CsCaH3 (Pm-3m): theory against experiment

### Lattice constant a
| source | value | notes |
|---|---|---|
| DFT (PBEsol) | 4.537 Å | calculated |
| DFT-LDA | 4.469 Å | calculated |
| lab | 4.617 Å | cubic perovskite, 298 K, XRD |